DFT results

FrICl2 (R-3m), (10-10) surface, 10.9 Å film
functional: LAK
remark: doubtful: it includes the strain energy of another functional's geometry
surface energy γ: 0.2 J/m2

Li2SiZn (110) (F-43m), 4.2 Å thick film
functional: DFT (LDA)
remark: doubtful: it includes the strain energy of another functional's geometry
surface energy γ: 0.8 J/m2

As2Co4Hf (100) (P42/mnm), 7.0 Å thick film
functional: DFT-PBEsol
surface energy γ: 2.2 J/m2

Pd6Pt2V (100) (Fmmm), 7.7 Å thick film
functional: DFT (r2SCAN)
surface energy γ: 2.0 J/m2

CGeSi (010) (Cm), 9.9 Å thick film
functional: DFT-PBEsol
surface energy γ: 1.1 J/m2

CuLaNiY (110) (F-43m), 9.8 Å thick film
functional: MS1
remark: doubtful: it includes the strain energy of another functional's geometry
surface energy γ: 0.8 J/m2

Ba2Bi2Ge (010) (C2/m), 4.6 Å thick film
functional: hybrid DFT (HSE06)
remark: doubtful: it includes the strain energy of another functional's geometry
surface energy γ: 0.4 J/m2

Ti3V (Cmcm), (110) surface, 10.8 Å film
functional: DFT (r2SCAN)
surface energy γ: 2.2 J/m2

LaIr2Al2 (P4/nmm), (100) surface, 12.8 Å film
functional: DFT-PBEsol
surface energy γ: 1.7 J/m2

AsBiHf4P2 (11-20) (P-6m2), 9.3 Å thick film
functional: DFT-PBEsol
surface energy γ: 1.8 J/m2

Co3Si (100) (Pmmn), 4.0 Å thick film
functional: DFT (LDA)
remark: doubtful: it includes the strain energy of another functional's geometry
surface energy γ: 3.1 J/m2

CHf2N (100) (P4/nmm), 6.4 Å thick film
functional: DFT-PBEsol
surface energy γ: 3.6 J/m2